DFT results

At the HSE12 level, Hf$_{2}$InOs in P4/mmm shows a lowest optical phonon at the zone centre (negative if imaginary) of 62.24 cm⁻¹.

According to GGA-PBEsol, Ge$_{3}$Hf$_{3}$NiPt$_{2}$ in P3m1 has a lowest optical phonon at the zone centre (negative if imaginary) of 63.66 cm⁻¹.

At the PET-OMat-S+D3(BJ) (machine-learned potential) level, Cd$_{5}$STe$_{6}$Zn$_{2}$ in Cm shows a lowest optical phonon at the zone centre (negative if imaginary) of 26.74 cm⁻¹.

At the EAM (force field) level, Co$_{6}$Fe$_{4}$Pd$_{5}$Pt in P$\bar{1}$ shows a lowest optical phonon at the zone centre (negative if imaginary) of 60.89 cm⁻¹.

According to MACE-MPA-0 (machine-learned potential), Fe$_{2}$Ni$_{9}$Pb in P4/mmm has a lowest optical phonon at the zone centre (negative if imaginary) of 76.46 cm⁻¹.

At the SevenNet-l3i5 (machine-learned potential) level, Mn$_{2}$SeTe in Pmmn (remark: not the ground state) shows a lowest optical phonon at the zone centre (negative if imaginary) of 53.51 cm⁻¹.

According to GGA-PBEsol, CuPdSn6 in R-3 has a lowest optical phonon at the zone centre (negative if imaginary) of 38.74 cm⁻¹.

According to PET-OMAD-S (machine-learned potential), C$_{2}$NbTa in P$\bar{6}$m2 (external pressure of 5 GPa) has a lowest optical phonon at the zone centre (negative if imaginary) of 153.2 cm⁻¹.